Calculated properties

formula	symmetry	case	method	remark	result	experimental value
W2Mo	C2/m	(100) surface, 9.5 Å film	SevenNet-l3i5 (machine-learned potential)	-	surface energy σ 4.34 J m-2	-
ScGe2SbSe5	P3m1	-	r2SCAN meta-GGA	doubtful: it includes the strain energy of another functional's geometry	formation energy per atom -0.66 eV/atom	-
ZnSn3O4	I4mm	2D sheet, 3 layers	PBE+D3(BJ)	-	hole conductivity effective mass (directional harmonic mean) 1.064 m_e	-
potassium tetrafluorogallate	I-4m2	-	r2SCAN meta-GGA	-	lattice parameter a 7.358 Å; cell parameter along the c axis 3.457 Å	-
B1 cadmium(II) oxide	-	(001)-oriented surface, 7.0 Å film	PW91	doubtful: it includes the strain energy of another functional's geometry	surface energy σ 0.58 J m-2	CdO (Fm-3m): mean surface energy = 0.5 J/m² (rough surface enthalpy from heat of dissolution of powder, heat of solution calorimetry)
Pb4TeSe3	Pm-3m	-	GFN1-xTB (tight binding)	-	volume 27.2 Å³ per atom	-
HfTiGe2Si2	F222	-	DFT (PBEsol)	-	lowest optical phonon frequency at Γ (imaginary shown as negative) 103.8 cm-1	-
NbWMo2	Cmmm	(010)-oriented surface, 9.0 Å film	DFT (PBEsol)	-	computed E_g 0.00 eV	-
open-framework elemental silicon (Si24)	-	C_Si center (site 3 of 3), 1 in 36	HSE06@PBE	-	computed electronic gap between occupied and empty levels 0.699 eV	-
B1 strontia	-	(001)-oriented surface, 15.4 Å film	HSE06@PBE	-	ionisation energy 4.84 eV	-
K	Im-3m	(001) surface, 13.0 Å film	DFT (PBEsol)	doubtful	⟨d_NN⟩ 4.491 Å; slab thickness between the outermost nuclei 10.45 Å; shortest interatomic contact 4.477 Å	-
copper	-	Hf_Cu center, 1 in 27	r2SCAN meta-GGA	-	lattice parameter a 3.621 Å; mean dopant-site bond length (CN = 12) 2.612 Å; lattice volume change on a per-atom basis 3.609 %	-
Si3CGe2	P3m1	neutral V_C center, 24-atom cell, from the pure elements	optB88-vdW	doubtful: it includes the strain energy of another functional's geometry	formation enthalpy -1.20 eV	-
ZrTiSi2	Pmn2_1	-	DFT-LDA	-	near-Fermi-level density of states (DOS, window half-width ≈ 0.4 eV) 0.378 states/eV per atom	-
LaB6	Pm-3m	neutral La interstitial, 28-atom cell, B-rich	r2SCAN meta-GGA	-	formation enthalpy 15.88 eV	-
TaNbN2	P321	-	PET-OMAD-S (machine-learned potential)	-	volume 11.3 Å³ per atom	-
TaNb3S8	-	2D sheet	DFT (PBEsol)	-	average two-dimensional elastic modulus E_2D 93.92 N/m	-
ZrGeSi	F222	-	r2SCAN meta-GGA	doubtful: it includes the strain energy of another functional's geometry	formation energy per atom -0.51 eV/atom	-
zinc(II) oxide	F-43m	neutral V_O center, 32-atom cell	DFT (PBE)	-	average outward movement of the atoms coordinating the defect site -0.182 Å; max. displacement of host atoms 0.182 Å	-
TiMo2	Fmmm	(001)-oriented surface, 19.7 Å film	DFT (PBEsol)	-	near-Fermi-level density of states (DOS, window half-width ≈ 0.2 eV) 1.034 states/eV per atom	-
InAlO3	R3c	(11-20)-oriented surface, 5.2 Å film	PBEsol+D3	-	conduction band minimum below the vacuum level 4.80 eV	-
TiPdSi2	Pmn2_1	(100)-oriented surface, 7.8 Å film	DFT (PBEsol)	-	work function φ 4.48 eV	-
TiO	-	(11-20) film, about 8 Å thick	DFT (PBEsol)	-	work function φ 3.82 eV	-
tetragonal rutile stannic oxide	-	neutral V_Sn center, 24-atom cell	DFT-LDA	-	total spin magnetic moment of the cell 3.969 μB; largest on-site spin moment 0.639 μB	-